| Compound | Symmetry | Functional | DOS at the Fermi level (SOC included) [per eV per atom] |
|---|---|---|---|
| rhombohedral Fe2O7Tl2 | R-3m, #166 | r2SCAN+U | 0.13 |
| orthorhombic Au2Ba2Sn | Immm, #71 | r2SCAN | 0.28 |
| rhombohedral AgAu2Ta | R3m, #160 | r2SCAN | 0.43 |
| triclinic Ir3O12Sr4Zn | P-1, #2 | r2SCAN | 0.36 |